Simulation summary

With r2SCAN, we obtain for the BaTiO₃(010) surface in C2/c, no. 15 (10.8 Å thick film) a VBM depth below vacuum of 5.72 eV.

Calculations on the (001) surface of ZrSnO4 in C2/c (5.7 Å film) with HSE06 yield a VBM depth below vacuum of 6.56 eV.

Calculations on the Mg₃BN₃(0001) surface in P6₃/m, no. 176 (8.9 Å thick film) with WC yield a VBM depth below vacuum of 4.89 eV.

Calculations on the BaSrSi(100) surface in Pnma, no. 62 (4.2 Å thick film) with r2SCAN yield a VBM depth below vacuum of 2.25 eV.

With vdW-DF3-opt1, we obtain for the SrCF(010) surface in C2/m, no. 12 (6.1 Å thick film) a VBM depth below vacuum of 4.55 eV.

With HSE06, we obtain for the SrAl₂Ge₂O₈(11-20) surface in P-3, no. 147 (8.0 Å thick film) a VBM depth below vacuum of 6.67 eV.

With AM05, we obtain for the NaReO₄(101) surface in I4₁/a, no. 88 (9.8 Å thick film) a VBM depth below vacuum of 7.03 eV.

Calculations on the (010) surface of BiTaO4 in Cm (3.9 Å film) with WC yield a VBM depth below vacuum of 6.52 eV.

With optPBE-vdW, we obtain for the (10-11) surface of BaZn2Bi2 in P-3m1 (7.2 Å film) a VBM depth below vacuum of 3.82 eV.

Calculations on a sheet of W2S3Te with HSE06 (remark: doubtful) yield a VBM depth below vacuum of 6.23 eV.

Calculations on a 2D form of V₂CdBr₆ with r2SCAN+rVV10 yield a VBM depth below vacuum of 5.35 eV.

With r2SCAN, we obtain for the InGa₂Sb₃(110) surface in Cmc2₁, no. 36 (13.0 Å thick film) a VBM depth below vacuum of 4.76 eV.

Calculations on the RaGaAs(11-20) surface in P3m1, no. 156 (6.5 Å thick film) with PBEsol yield a VBM depth below vacuum of 2.97 eV.

Calculations on the GaB₄As₅(100) surface in Imm2, no. 44 (3.5 Å thick film) with WC yield a VBM depth below vacuum of 5.43 eV.

With HSEsol, we obtain for a 2D form of Sc₂BiSbTe₆ in Cm, no. 8 (thickness 1 layer) (remark: doubtful) a VBM depth below vacuum of 5.56 eV.

Calculations on the PbSn₄S₅(100) surface in I4, no. 79 (9.1 Å thick film) with LDA yield a VBM depth below vacuum of 4.87 eV.

With r2SCAN+D3(BJ), we obtain for a 2D form of Ti₂Pt₃S₅Se₅ in Cm, no. 8 (N = 2 layers) (remark: doubtful) a VBM depth below vacuum of 6.01 eV.

Calculations on the (001) surface of Zn2NI in Pnma (11.8 Å film) with r2SCAN yield a VBM depth below vacuum of 6.29 eV.

With r2SCAN, we obtain for the In₅NP₂As₂(010) surface in Cm, no. 8 (6.1 Å thick film) a VBM depth below vacuum of 5.35 eV.

With PBEsol, we obtain for the Pb₂CdSe₂Te(10-10) surface in P-3m1, no. 164 (11.1 Å thick film) a VBM depth below vacuum of 4.92 eV.

Calculations on the Mg₂SeTe(11-20) surface in R-3m, no. 166 (10.0 Å thick film) with LDA yield a VBM depth below vacuum of 4.90 eV.

Calculations on the (010) surface of Rb2NaMnO4 in P21/m (14.9 Å film) with HSE06 yield a VBM depth below vacuum of 5.23 eV.

With HSE06, we obtain for the AuAsTe(001) surface in C2/m, no. 12 (6.6 Å thick film) a VBM depth below vacuum of 5.01 eV.

With HSE06, we obtain for the (010) surface of Ba4SbBr5 in C2/m (4.9 Å film) a VBM depth below vacuum of 4.15 eV.